DFT results

Compound  Space group  Theory  Imaginary dielectric function ε_2 (interband only) at 0.5 eV  Imaginary dielectric function ε_2 (interband only) at 0.75 eV  Imaginary dielectric function ε_2 (interband only) at 1 eV  Imaginary dielectric function ε_2 (interband only) at 1.25 eV  Imaginary dielectric function ε_2 (interband only) at 1.5 eV  Imaginary dielectric function ε_2 (interband only) at 2 eV
Ba2Mg6AgAl  R-3m  r2SCAN  45  50  39  36  27  21
SnAgZr  Pnma  r2SCAN  35  29  28  26  21  17